| Formula | Space group | Case | Functional | Remark | Result |
|---|---|---|---|---|---|
| F diffusion along the Σ13 (510)[001] symmetric tilt grain boundary in bcc Mo | - | - | r2SCAN | this method missed its lab check | activation energy including any defect formation (along [001]) 0.51 eV; activation energy including any defect formation (along [1-50]) 2.97 eV; activation energy in the easiest direction minus the bulk's -0.06 eV; activation energy in the easiest direction minus the bulk's, plus the segregation energy -3.01 eV |
| CdTe (cadmium telluride) | - | Te interstitial, spin magnetic moments of 1 and 0 μB in charge states +1 and 0, respectively | HISS + one-dimensional multiphonon theory with HSE06 coupling | from an extrapolated curve; such values missed their lab check badly, and real capture can be far faster | direct multiphonon capture cross-section at 300 K (hole capture at charge 0) 6.6e-16 cm² |
| N_O with added H near the a-Al2O3/a-InGaZnO4 interface | - | 6.5 Å deep in a-InGaZnO4, measured from interface 1 | r2SCAN | one site in one model; a metastable level in HSE06; the glass itself may hold the carrier; the passivant doesn't stay bonded at the defect; includes a wider rearrangement of the stack; the same calculation in HSE06 missed its lab check | transition level above valence band of amorphous InGaZnO4 (+3/+2) 1.45 eV |
| hydroxylated m-HfO2(-111) with 2.3 terminal and 2.3 bridging OH groups per nm² | - | band of the C-C stretch of CH2 bonded to C and Si (mixed with the C-C stretch of CH3 bonded to C; rock of CH3 bonded to C; the lower in wavenumber of 2 such; one mode per cell) at the reacting site after the step O-H* + Si(nPr)Cl3 → O-Si(nPr)Cl2* + HCl, slab model with a cell area of 1.3 nm² | r2SCAN+rVV10 | such values missed their lab check in r2SCAN+rVV10; the product may have lower forms | harmonic wavenumber 914 cm-1; harmonic wavenumber with D in place of H 726 cm-1 |
| α-cristobalite SiO2(101) with 4.9 single silanols per nm² | - | band of the Si-O stretch of OH bonded to Si (mixed with the motion of the slab's own bonds; the lower in wavenumber of 2 such; 2 modes per cell) at the reacting site after the step O-H* + Si(nPr)(OMe)3 → O-Si(nPr)(OMe)2* + MeOH, 1.6 nm² cell | PBEsol | such values missed their lab check in r2SCAN+rVV10; the product may have lower forms | harmonic wavenumber (intensity-weighted mean) 893 cm-1 |
| gaseous Ge(dmae)2⁺ | - | doublet, cation of: bis(2-dimethylaminoethoxo)germanium | ωB97X-D3(BJ) | - | zero-point energy 8.047 eV |
| amorphous gallium zinc oxide with an atomic Ga:Zn ratio of 5:1 | - | Ga atom (bonded to 4 O; 3.31 Å from the defect) at an O vacancy holding two H (charge 0; as two H on metals; the missing O was bonded to 3 Ga; nearest metals Ga at 1.7 Å, Ga at 1.9 Å, Ga at 2.3 Å, Ga at 3.3 Å and Ga at 3.4 Å) | r2SCAN | such values missed their lab check; a learned potential made the glass | quadrupole coupling C_Q of ⁷¹Ga -19.7 MHz; field-gradient asymmetry η 0.35 |
| Br loss from SiBrI2* to give SiI2* and Br* on Si-terminated C49-TiSi2(021) (a axis shortest, b axis longest) | - | - | harmonic transition-state theory on rev-vdW-DF2 | this method missed its lab check on barriers; the surface itself rearranges; an adsorbate has partly split | log10 of the forward rate constant in s⁻¹ (200 °C) 9.0; log10 of the forward rate constant in s⁻¹ (300 °C) 9.7; log10 of the forward rate constant in s⁻¹ (400 °C) 10.2 |
| Mg/Ge co-doped zinc-blende GaN (25% Mg and 25% Ge, as fractions of cation sites) | - | cell and ions relaxed to zero stress, single Ga24Mg12Ge12N48 SQS cell | LDA | not checked against measurements | energy relative to the wurtzite phase 21.3 meV per formula unit |
| hydroxylated α-Al2O3(0001), with 15.3 bridging OH per nm² | - | reaction O-H* + Sb(NMe2)3 → O-Sb(NMe2)2* + HNMe2 (first ligand exchange), 1.37 nm² cell | r2SCAN+rVV10 | - | length of the new Sb-O bond in the product 1.96 Å |
| amorphous In-Ga-Zn oxide (In:Ga:Zn = 2:3:1) | - | hydroxyl's O at interstitial H (charge +1) | LAK with a full core hole on r2SCAN geometries | such values missed their lab check; a learned potential made the glass; some sites aren't minima in HSE06; some sites include a lasting rearrangement of the glass | centroid of the O K-edge absorption (over 528 to 548 eV, with 1 eV broadening, calibrated to ZnO's measured peak, mean over the 3 sites where it's bonded to 1 In and 2 Ga) 539.97 eV; centroid of the O K-edge absorption (over 528 to 548 eV, with 1 eV broadening, calibrated to ZnO's measured peak, mean over the 4 sites where it's bonded to 1 In, 1 Ga and 1 Zn) 539.40 eV; shift of the onset of the O K-edge absorption (relative to the same atom without the defect, mean over 34 sites) 2.01 eV; shift of the onset of the O K-edge absorption (relative to the same atom without the defect, lowest of 34 sites) 1.31 eV; shift of the onset of the O K-edge absorption (relative to the same atom without the defect, highest of 34 sites) 2.67 eV; scatter (1σ) of the shift of the onset of the O K-edge absorption (over 34 sites) 0.37 eV |
| uncovered AlN(10-10) | - | band of the antisymmetric N-C stretch of CH3 bonded to N (the highest in wavenumber of 3 such; one mode per cell) at the reacting site after the step Hf(NMe2)4 → Hf(NMe2)3* + NMe2*, slab model with a cell area of 0.9 nm² | PBEsol | the product may have lower forms | harmonic wavenumber 1179 cm-1 |
| fluorine-terminated m-HfO2(-111) with a F surface density of 18.3 nm⁻² | - | reaction Hf* + 4 F* + 2 H2O(g) → Hf vacancy + HfF2(OH)2(g) + 2 HF(g) at a top Hf atom (originally bonded to 6 F; already out on the surface, 6.3 Å from its lattice site), 1.31 nm² cell of a rebuilt version of the surface | r2SCAN+rVV10 | this method missed its lab check on which materials etch; the surface has many rebuilt forms, and lower ones may exist; the surface is metastable, as it has a lower form | overall reaction energy per atom removed 3.63 eV |
| intermediate in the aqueous cleavage of the Si-Si bond of SiH3-SiH3 (a cluster model of silicon) by HF | - | 4 further explicit waters, etchant at 1 mol/L, associative path; at this point: adduct | B3LYP-D4/C-PCM | - | Si-Si distance (bond to the leaving group) 2.347 Å; Si-F distance (new bond) 1.934 Å; angle between the new bond and the bond to the leaving group 91 degrees |
| adsorbate-free Al (111) facet | - | F atom (in F4Mo; bonded to Mo, and to Al of the surface; one of 3 alike) of reacted MoF6 (split into F4Mo (on Al) and 2 × F (on Al)), coverage 0.91 × 10¹⁴ cm⁻² | r2SCAN+rVV10 | other products may be lower | bond length F-Mo 2.07 Å; bond length F-Al (to the surface) 1.86 Å; height above the adsorbate-free surface's top heavy atom 1.9 Å |
| otherwise bare InN(10-10) | - | reaction NH3(g) + CH3* → NH2* + CH4(g) (exchange with a surface group; the molecule's H atom bonds to the surface group's C atom, and the rest of the molecule stays on the surface) at a surface In atom, neighbouring N atom carrying H, lateral cell area 1.61 nm² | r2SCAN+rVV10 | - | zero-point correction to the activation barrier (from the adsorbed state) -0.14 eV; zero-point correction to the transition-state energy (relative to the separated reactants) -0.04 eV; zero-point correction to the adsorption energy before reaction 0.10 eV; zero-point correction to the reaction energy (from the separated reactants to the separated products) 0.03 eV |
| bimolecular gas-phase abstraction step GeH3 + GeCl2 → GeH3Cl + GeCl | - | - | ωB97M-V//ωB97X-D3(BJ) | - | reaction enthalpy at 298 K -2.4 kJ/mol; Gibbs energy of reaction at 100 °C and 1 bar 3.4 kJ/mol; Gibbs energy of reaction at 200 °C and 1 bar 5.0 kJ/mol; Gibbs energy of reaction at 300 °C and 1 bar 6.6 kJ/mol; Gibbs energy of reaction at 400 °C and 1 bar 8.2 kJ/mol |
| HCl* → Cl* + H* step on Al-terminated RuAl(100) carrying a preadsorbed chlorine density of 5.6 per nm² | - | periodic surface cell of 1.07 square nanometres | RPBE//rev-vdW-DF2 | the search may have missed a lower arrangement of the layer | reverse activation barrier from the separately adsorbed products 1.35 eV |
| lone F ad-atom directly on InAs(110), with no layer in between | - | - | PBEsol | the same calculation in r2SCAN+rVV10 missed its lab check on barriers; the search for paths was incomplete | hopping diffusion barrier in the easiest direction 0.222 eV; hopping diffusion barrier in the second easiest direction 0.615 eV |
| monoclinic InGaZnO4 (IGZO) | #10 | W substitutional on In neighboring a N substitutional on O, Ga and Zn ordered in rows, charge +1, spin 1/2, on the In site with 6 O at a mean 2.19 Å and the O site with 1 Ga and 3 In at a mean 2.15 Å, about Cs symmetry, nucleus: W with 1 N at 1.80 Å and 5 O at 2.02 to 2.33 Å, part of the defect and with the most spin | r2SCAN on HSE06 geometries | sensitive to the k-mesh | net spin on the atom (in its Voronoi cell) 0.753 electrons |
| Ge(100)-(2×1), with one Cl on each dimer atom, after adsorbing 6.3 O per nm² | - | removal of one surface atom as GeO(g), 1.28 nm² cell | HSE06//r2SCAN+rVV10 | not checked against measurements; a rebuilt layer, which a real surface needn't reach; an upper bound | removal energy (at the easiest site found, with any ligands taken from the surface) 1.97 eV |
| Si(110) covered with hydrogen except at the reacting site | - | band of the Ge-Cl stretch of Cl bonded to Ge (one mode per cell) at the reacting site after the step SiH2Cl2(g) → SiH2Cl* + Cl* (at two bonded surface atoms (bare Ge and bare Ge)), slab model with a cell area of 1.3 nm² | PBEsol | the product may have lower forms; less sure, as it couples to atoms that were held | harmonic wavenumber 359 cm-1 |
| cleavage of bromine from surface-bound SiBrI, with SiI and Br both staying adsorbed, on Mo5Si3(110) terminated by silicon | - | - | optB88-vdW//rev-vdW-DF2 | the same calculation in rev-vdW-DF2 missed its lab check | activation barrier from the adsorbed reactant 0.61 eV |
| amorphous gallium zinc oxide with an atomic Ga:Zn ratio of 1:1 | - | O atom (bonded to 2 Ga and 1 Zn; 3.78 Å from the defect) at interstitial H (charge -1; as a hydroxyl; nearest metals Zn at 2.4 Å, Zn at 2.4 Å, Zn at 2.6 Å, Zn at 2.7 Å and Zn at 3.2 Å) | HSE06 on r2SCAN geometries | such values missed their lab check; a learned potential made the glass; metals trap two of the electrons; includes a lasting rearrangement of the glass | quadrupole coupling C_Q of ¹⁷O 6.07 MHz |